{"formula": "BaCaGa2Pt2(11-20) surface", "sg": "P-3m1", "case": "6.6 Å thin film", "xc": "r2SCAN+D3(BJ)", "remark": "doubtful", "density of states within about 0.2 eV of the Fermi level [states/eV per atom]": 0.520}
{"formula": "MgPd4Sc2Sn(11-20) surface", "sg": "R-3m", "case": "9.1 Å thin film", "xc": "DFT-r2SCAN", "surface energy [J/m²]": 1.2}
{"formula": "AuBaNiP(100) surface", "sg": "P4/nmm", "case": "3.9 Å thin film", "xc": "HISS", "remark": "doubtful: it includes the strain energy of another functional's geometry", "surface energy [J/m²]": 0.7}
{"formula": "MgCd2ZnO4", "sg": "C2/m", "xc": "MACE-MPA-0 (machine-learned potential)", "lowest optical phonon at the zone centre (negative if imaginary) [cm⁻¹]": 93.03}
{"formula": "Cu2SnZr", "sg": "P63/mmc", "xc": "DFT-r2SCAN", "density of states within about 0.2 eV of the Fermi level [states/eV per atom]": 0.201}
{"formula": "Ca2Mg6Y(11-20) surface", "sg": "P6/mmm", "case": "13.6 Å thin film", "xc": "HSEsol", "remark": "doubtful: it includes the strain energy of another functional's geometry", "surface energy [J/m²]": 0.9}
{"formula": "Fe2CoAl", "sg": "F-43m", "case": "(110) surface, 4.0 Å film", "xc": "DFT-HSE06", "remark": "doubtful: the run may have ended in a false, metastable or unconverged electronic or spin state", "density of states within about 0.2 eV of the Fermi level [states/eV per atom]": 0.284, "spin polarisation near the Fermi level [%]": 17.78, "largest spin moment on one atom [μB]": 3.078}
{"formula": "CuIr2Zn", "sg": "P4mm", "xc": "PET-OMAD-S (machine-learned potential)", "elastic constant C44 [GPa]": 122.2, "Poisson's ratio (Hill average)": 0.264, "longitudinal speed of sound in a polycrystal [km/s]": 4.733, "transverse speed of sound in a polycrystal [km/s]": 2.680, "elastic Debye temperature [K]": 374.7}
{"formula": "BMn(001) surface", "sg": "Cmcm", "case": "13.2 Å thin film", "xc": "HSEsol", "density of states within about 0.2 eV of the Fermi level [states/eV per atom]": 0.223, "spin polarisation near the Fermi level [%]": -7.24, "largest spin moment on one atom [μB]": 3.462}
{"formula": "Au3Mg2Ti", "sg": "P4/mmm", "xc": "optB86b-vdW+SOC", "density of states within about 0.2 eV of the Fermi level [states/eV per atom]": 0.549, "largest spin moment on one atom [μB]": 0.674, "largest orbital moment on one atom, in size [μB]": 0.012}
{"formula": "Y2ScGa2", "sg": "P4/mbm", "case": "neutral Sc vacancy, 30-atom cell, from the pure elements", "xc": "DFT-HSE06", "remark": "doubtful: it includes the strain energy of another functional's geometry", "defect formation energy [eV]": 2.4}
{"formula": "CaHfO3(11-20) surface", "sg": "R-3", "case": "8.3 Å thin film", "xc": "DFT-r2SCAN", "ionization potential [eV]": 6.4}
{"formula": "ordered YTe0.5Se0.5", "sg": "R3m", "case": "bromine substituting for selenium (Br_{Se}), substitution level 1/7", "xc": "DFT-PBEsol", "remark": "doubtful", "density of states within about 0.4 eV of the Fermi level [states/eV per atom]": 0.436}
{"formula": "IrO7Y3", "sg": "Cmcm", "xc": "DFT-PBEsol", "volume [Å³ per atom]": 13}
{"formula": "S2Se2SnZn2", "sg": "P2", "xc": "PET-MAD-S 1.6 (machine-learned potential)", "transverse speed of sound in a polycrystal [km/s]": 2.355, "elastic Debye temperature [K]": 270.4}
{"formula": "AgLaSe3Sr(100) surface", "sg": "P21/m", "case": "15.3 Å thin film", "xc": "PBEsol+D3(BJ)", "ionization potential [eV]": 5.3}